RaBa23Bi15O64N (R3m)
functional: hybrid DFT (HSE06)
theoretical minimum direct band gap: 1.57 eV

(101)-oriented Bi2YO6 surface (I4/mmm)
functional: r2SCAN+rVV10
surface energy: 0.81 J/m²

Re5WSc3 (Imma)
functional: DFT (r2SCAN)
shear modulus: 84 GPa
elastic modulus (E): 225 GPa

sulvanite-type copper tantalum telluride
functional: r2SCAN+rVV10
volume: 25.7 Å^3/atom

In37Sc47Li6Cs6Te96 (P-3m1)
functional: r2SCAN+rVV10
enthalpy of formation: -1.07 eV per atom

In7Cu8BaO15F (Cm)
functional: hybrid DFT (HSE06)
ρ: 6.11 g/cm^3
energy above the lowest-energy combination of other phases: 79 meV per atom

Al16GaCu8Ag7S32 (Cm)
functional: r2SCANh
ρ: 3.66 g/cm^3

ScZrCo2Si2 (P21/m), (101) surface
functional: DFT (r2SCAN)
surface energy: 1.77 J/m²

rubidium ferrate (Rb2FeO4) (Pnma)
functional: r2SCAN+U
theoretical minimum direct band gap: 2.19 eV

TaRh3Al2 (P4/mmm), (102) surface
functional: DFT (r2SCAN)
electron work function: 4.56 eV

AlZnAsTe (P-42_1m)
functional: hybrid DFT (HSE06)
theoretical band gap: 2.39 eV

sodalite-type zinc selenide
functional: hybrid DFT (HSE06)
theoretical minimum direct band gap: 2.36 eV
theoretical band gap with SOC: 2.28 eV
measured: ZnSe (F-43m): band gap = 2.7 eV (p-type); ZnSe (cubic (Td)): band gap = 2.82 eV (single crystal, direct)